DFT results

| formula | symmetry | case | theory | remark | result |
|---|---|---|---|---|---|
| H-covered GaN(000-1) | - | reaction GaCl(g) + H* → GaHCl* (insertion in a surface bond) at a surface N atom, H on three top atoms in four, 1.05 nm² cell | rev-vdW-DF2//r²SCAN+rVV10 | not checked against measurements | activation energy from the adsorbed state 1.81 eV; ΔE‡ measured from the infinitely separated reactants 0.50 eV; ΔE‡_rev 1.07 eV |
| sinoite (Si2N2O) | - | carbon dopant on a nitrogen site adjacent to a carbon dopant on a nitrogen site, charge 0, spin 1, about C1 symmetry, nucleus: N with 3 Si at 1.72 to 1.73 Å, 2.83 Å from the atom with the most spin | PBEsol on HSE06 geometries | - | ¹⁴N isotropic hyperfine coupling constant 3.66 MHz; axial part b of the ¹⁴N hyperfine interaction (A∥ = a_iso + 2b) 1.00 MHz; ¹⁴N nuclear quadrupole coupling constant -1.94 MHz; spin density integrated over the atom's Voronoi cell 0.041 electrons |
| non-crystalline In-Zn oxide of metal composition In:Zn = 5:1 | - | Zn atom (bonded to 5 O; to 4 O without the defect; 2.65 Å from the defect) at an O vacancy holding one H (charge +1; as H on metal; the missing O was bonded to 2 In and 1 Zn; nearest metals Zn at 1.9 Å, In at 2.2 Å, In at 2.6 Å, Zn at 2.7 Å and In at 3.3 Å) | r2SCAN | not checked against measurements; a learned potential made the glass; includes a lasting rearrangement of the glass; without the cell's charged background, about 0.2 eV higher per unit of positive charge; with the core hole its sign may differ | initial-state Zn 1s binding energy relative to the average for zinc in the defect-free film -0.12 eV; Zn 1s binding energy shift in the initial-state approximation, relative to the same atom without the defect -0.01 eV |
| cubic Sc2O3 | Ia-3, no. 206 | silver at an interstitial site | HSE06 | a further charge may be stable; a lower state may be missing; the guest may have taken a host atom's site; this method missed its lab check | lowest stable net charge -1 e |
| Al7BN8 | Cm | Fe on B's site, an ordered alloy | r2SCAN | - | N_unpaired (q = +2) 3; N_unpaired (q = +1) 4; N_unpaired (q = 0) 5; N_unpaired (q = -1) 4; local magnetic moment on the Fe atom in charge state +2, within its PAW sphere 2.79 Bohr magnetons; local magnetic moment on the Fe atom in charge state +1, within its PAW sphere 3.40 Bohr magnetons |
| Si(100)-(2×1), with one OH and one H on each dimer, and every OH on the same side of the row | - | surface O atom (bonded to 2 Si; 0.9 Å below the adsorbate-free surface's top heavy atom) beside reacted GeCl4 (split into Cl3Ge (on Si) and Cl (on Si)), coverage 0.85 per nm² | PBEsol ΔSCF on r²SCAN+rVV10 geometries | its lab check passed, but had no case like this; the surface is metastable, as it has a lower form; includes a rearrangement of the slab; other products may be lower | binding energy Eb of the oxygen 1s level with respect to the vacuum level of the surface without adsorbates (calibrated to one measured line) 535.70 eV |
| amorphous 1:3:6 indium-gallium-zinc oxide | - | Zn atom (bonded to 4 O; 3.15 Å from the defect) at an O vacancy holding two H (charge +2; as one H on metal and a hydroxyl; the missing O was bonded to 3 In and 1 Zn; nearest metals In at 2.2 Å, In at 2.4 Å, Zn at 2.5 Å, In at 3.1 Å and In at 3.2 Å) | HSE06 on r²SCAN geometries | such values missed their lab check; a learned potential made the glass | ⁶⁷Zn quadrupole coupling C_Q (eQV_zz/h) 18.3 MHz |
| MoO2Cl2 on C2H5-precovered Mo(110) (3.6 C2H5/nm²) | - | A = 1.12 nm² | optB88-vdW//rev-vdW-DF2 | the same calculation in rev-vdW-DF2 missed its lab check on clean surfaces; the layer rearranges into a higher form than its reference, and a lower one may exist; it may split as it lands | ΔΔE_ads vs. clean surface (positive = weaker binding) 0.21 eV |
| H interstitial in amorphous In-Ga-Sn-Zn-O with atomic ratio In:Ga:Sn:Zn = 2:1:1:2 | - | realization no. 3 of the 145-atom cell, electron chemical potential at the CBM, atomic reference ½H2 | HISS | a learned potential made the glass; the activation energy is too high, to judge by measurements on In-Ga-Zn oxides | E_f + Em (lowest formation energy, long-range migration barrier), q = +1 0.57 eV |
| α-cristobalite SiO2(101) with a surface chlorine density of 4.9 nm⁻² | - | etch step (*O)3SiCl + HF(g) + H2O(g) → (*O)2SiClF + *OH + H2O(g) (HF breaking the Si-O back bond, with H2O as the proton's relay), in-plane cell area of 1.63 nm² | HSE06-D3(BJ)//r²SCAN+rVV10 | r2SCAN+rVV10 missed its lab check on barriers; the product is barely a minimum | backward activation energy Ea,b (adsorbed products as reference) 0.00 eV |
| non-crystalline In-Zn oxide of metal composition In:Zn = 1:5 | - | nearest metal to an H on metal at an O vacancy holding one H (charge -1; with two electrons trapped on metals) | LAK on r²SCAN geometries | such values missed their lab check; a learned potential made the glass; most sites may ionize in a larger cell; some sites include a lasting rearrangement of the glass; most sites are probably less stable than at charge +1 | mean absolute ⁶⁷Zn quadrupolar coupling constant C_Q over 16 sites where that atom is Zn 17.7 MHz; minimum magnitude of the ⁶⁷Zn quadrupolar coupling constant C_Q over 16 sites where that atom is Zn 9.1 MHz; 16-site maximum of the magnitude of C_Q = eQV_zz/h for Zn-67 where the atom in question is Zn 36.7 MHz; standard deviation (1σ) of the magnitude of the ⁶⁷Zn quadrupolar coupling constant C_Q over 16 Zn sites 8.4 MHz |
| (100)-oriented Si0.5Ge0.5 (2×1 reconstruction, starting termination of one H per dimer atom, subsequent HF uptake of 4.9 nm⁻²) | - | recoil ejection of GeH2SiF3 from the surface, GeH2SiF3 launched as a whole along the outward normal, its Ge having 1 bond to surface Si and lying 1.66 Å below the outermost atom, 1.22 nm² surface cell, T = 0 K | r²SCAN molecular dynamics | not checked against measurements | estimated outward kinetic energy of the ejected GeH2SiF3 after a recoil of 4.755 eV 0.07 eV; estimated outward kinetic energy of the ejected GeH2SiF3 after a recoil of 5.017 eV 0.41 eV; estimated outward kinetic energy of the ejected GeH2SiF3 after a recoil of 5.293 eV 0.76 eV |
| reaction Cu(hfac)(cod)* → Cu(hfac)* + cod* on Al/Cu-terminated θ-CuAl2(101) | - | cod: 1,5-cyclooctadiene, hfac: hexafluoroacetylacetonate | r²SCAN+rVV10//rev-vdW-DF2 | this method puts whole depositions too far uphill | ΔEr (each adsorbed species calculated separately) -0.29 eV |
| W-substitutional P in freestanding ML 2H-WSe2 | - | - | r²SCAN+rVV10 | a lower bound, as the guest's own compounds aren't counted; not checked against measurements | formation energy of the defect in its neutral state, W-rich, with P from black P 4.27 eV; formation energy of the defect in its neutral state, Se-rich, with P from black P 2.65 eV |
| CH3C(CH)OH* → CH3C(CH)O* + H* step on the (001) face of Al/Cu-terminated η2-CuAl, indexed with b < c < a | - | - | harmonic transition-state theory on optB88-vdW//rev-vdW-DF2 | the same calculation in rev-vdW-DF2 missed its lab check on barriers | log10(kf/s⁻¹) at 200 °C 10.7; log10(kf/s⁻¹) at 300 °C 11.2; log10(kf/s⁻¹) at 400 °C 11.5; log10 of the reverse rate coefficient in s⁻¹ per surface site at 300 °C, for unit coverages of the reacting species 0.2 |
| alpha-Ga2O3 | R-3c | Co on Ga's site | DD-RSH-CAM | this charge state isn't settled | shortest Co–O bond length, q = +4 1.78 angstrom; Co dopant offset from the lattice site at q = +4 0.35 angstrom |
| non-crystalline In-Ga oxide of metal composition In:Ga = 1:1 | - | O atom (bonded to 1 In and 2 Ga; 3.42 Å from the defect) at interstitial H (charge +1; as a hydroxyl; nearest metals Ga at 2.3 Å, Ga at 2.4 Å, Ga at 2.7 Å, Ga at 2.8 Å and In at 2.9 Å) | r2SCAN | such values missed their lab check; a learned potential made the glass | ¹⁷O C_Q 4.64 MHz; asymmetry parameter η of the electric field gradient tensor 0.32 |
| MgO | - | scandium dopant on a magnesium site adjacent to a boron dopant on a magnesium site, charge +2, Cs symmetry, local vibrational mode: the highest of 4 | r2SCAN | - | kinetic energy distribution (KED) fraction for the B atom in the defect 0.74; fraction of the mode's kinetic energy on an O atom 1.41 Å from the defect's B (larger fraction of 2 such atoms) 0.12; KE(O)/KE(mode) for O at 1.41 Å from defect B (lower ratio of 2 such atoms) 0.10; angle between ⟨110⟩ and the displacement of the defect B atom 7 degrees |
| LiAl | Fd-3m | interstitial N next to a vacancy of Li, in a hole beside the vacant site | RPBE + defect scattering theory | not checked against measurements; less reliable, as a host atom has left its site | residual resistivity increase per at.% of defects, dilute limit 47.5 μΩ cm per at.% |
| quartz-type GeO2 | - | phosphorus dopant on a germanium site adjacent to a nitrogen dopant on an oxygen site, C1-symmetric defect with net charge 0 | r2SCAN | - | d(P–N) at the defect 1.542 angstrom; total spin magnetic moment 0 Bohr magnetons |
| Si dangling bond backed by two O and one Si near the SiO2/Si(111) interface | - | 1.4 Å into the amorphous SiO2 from interface 1, total charge 0, reaction: Si• + H2O → Si-OH + H | LC-ωPBE | one path at one site in one model; the bonds that change differ from those named; the released atom ends up bonded, not free; an end point may not be fully relaxed; only one step of a longer route, starting from an intermediate; not checked against measurements | energy at the top of the minimum-energy path relative to the unreacted neutral dangling bond and isolated H2O -0.17 eV |
| a free-standing (100) film of 8 cation layers cut from tetragonal (P42/nmc) Hf0.5Zr0.5O2 | - | indexed on a 3.6 × 3.6 × 5.2 Å cell, Hf and Zr in alternate planes, at -3% biaxial strain, bare | r²SCAN+rVV10 | not checked against measurements; the film left that phase as it relaxed, and what it became depends on the search | average bond length d_avg in cation layer 1 from the surface (mean of both sides of the slab) 2.087 angstrom; average bond length d_avg in cation layer 2 from the surface (mean of both sides of the slab) 2.125 angstrom; average bond length d_avg in cation layer 3 from the surface (mean of both sides of the slab) 2.131 angstrom; average bond length d_avg in cation layer 4 from the surface (mean of both sides of the slab) 2.127 angstrom |
| dissociation of Al(CH3)2Cl* into Al(CH3)2* and Cl* on the Al-terminated RuAl(100) surface precovered with 14.9 Al atoms/nm² | - | A = 1.07 nm² | harmonic transition-state theory on r²SCAN+rVV10//rev-vdW-DF2 | the same calculation in rev-vdW-DF2 missed its lab check on clean surfaces' barriers; the layer is metastable; may be too fast, as any rise to the separated fragments isn't counted | log10(kf/s⁻¹) at 200 °C 9.4; log10(kf/s⁻¹) at 300 °C 10.2; log10(kf/s⁻¹) at 400 °C 10.7; log10 of the reaction probability per gas-surface collision at 300 °C 0.0 |
| the gas-phase oxygen transfer Pt(PF3)3 + N2O → PtO(PF3)3 + N2 | - | - | PW6B95-D3(BJ)//ωB97X-D3(BJ) | the same calculation in ωB97M-V missed its lab check on transition metals' reaction enthalpies; a species has a lower, rearranged form; strong spin-orbit coupling is left out; a species is a high-lying triplet, not what would really form | enthalpy change of the reaction at 298 K 89.3 kJ mol⁻¹ |
| gaseous Ru(CH2CHCHCH2)(SiH2Cl)Cl(CO)2 | - | - | ωB97X-D3(BJ) | - | net dipole moment 6.41 D |
| unsaturated bond on a Ge atom bonded to three other Ge atoms, close to the interface of Al2O3 on Ge(001) | - | 0.6 Å into the Ge from interface 2, the lower (001) face of Ge against Al2O3, total charge -1, reaction: Ge-H + H in a bond of the channel → bare Ge + H2 | r²SCAN + transition-state theory with a kT/h prefactor | one path at one site in one model; the bonds that change differ from those named; the products have a lower arrangement; not checked against measurements | base-10 logarithm of the reverse rate constant (s⁻¹) including zero-point energy at 125 °C 0.0; base-10 logarithm of the reverse rate constant (s⁻¹) including zero-point energy at 400 °C 5.5 |
| fluorinated anatase TiO2(101), with 5.2 terminal F and 5.2 bridging F per nm², after adsorbing 6.9 HF per nm² | - | reaction HF(g) → HF(surface, split or whole), 1.16 nm² cell | r²SCAN+rVV10 | not checked against measurements; a rebuilt layer, which a real surface needn't reach | average ΔE of reaction over the coverage range from zero to the present coverage -0.82 eV; mean differential reaction energy over the coverage step from 5.2 per nm² to this coverage -0.93 eV |
| interstitial H in a stack of amorphous Al2O3 between TiN(001) electrodes with 5.2 extra O per nm² | - | N = 8.6×10¹³ cm⁻², inside the electrode at 3.2 Å from interface 1 | PBEsol | one site in one model; not checked against measurements | defect formation energy for electrons exchanged with the electrode Fermi level, with respect to H2 molecules 2.08 eV |
| amorphous 5:1:6 indium-gallium-zinc oxide | - | O atom (bonded to 2 In and 1 Ga; 2.95 Å from the defect) at an O vacancy (charge +2; the missing O was bonded to 2 In and 2 Zn; nearest metals Zn at 2.2 Å, In at 2.2 Å, Zn at 2.6 Å, In at 2.6 Å and Ga at 3.3 Å) | r2SCAN | not checked against measurements; a learned potential made the glass; without the cell's charged background, about 0.2 eV higher per unit of positive charge; with the core hole its sign may differ | initial-state O 1s binding energy relative to the average for oxygen in the defect-free film 0.49 eV; O 1s binding energy shift in the initial-state approximation, relative to the same atom without the defect 0.20 eV |
| substitutional P on the Al sublattice at the Al3Sc(111)/N-terminated wurtzite AlN(000-1) coincidence interface | - | 1 solute per 1.16 nm², 4:13 surface unit cell match, twist angle 13.9°, AlN strain 3.2% and 3.2% | RPBE | the same calculation in r2SCAN missed its lab check; an idealized interface, with no sites tried inside the AlN; the fracture surfaces are metastable; the conductor would break within itself first | Δ(2γ_int) per solute atom in the Rice-Wang model, solute on the Al3Sc fracture surface (negative = embrittling) -0.91 eV |
| polar Pca2_1 ZrO2(111) slab between the (0001) faces of two ruthenium electrodes shorted together | - | 6 cation planes thick, hcp Ru strained to fit the film, abrupt single-domain model, polarization counted from cubic fluorite, with 1/2 F added for each outermost cation at its top interface | LDA on r²SCAN+rVV10 geometries | not checked against measurements; rough, as the potential in the film isn't linear | ΔΦBn (mean of top and bottom interfaces, up minus down polarization) 0.04 eV |
| free-standing (011) slab of polar orthorhombic (Pca21) ZrO2 with 8 cation layers | - | polar axis along c, 5 H2O adsorbed on each surface per 38 Å² cell | r²SCAN on r²SCAN+rVV10 geometries | the same calculation in r2SCAN+rVV10 missed its lab check; includes the effect of the field from its faces' net charge; the bare film is only metastable | ΔE per adsorbed H2O with respect to the clean film (negative when adsorption is favored) -1.089 eV |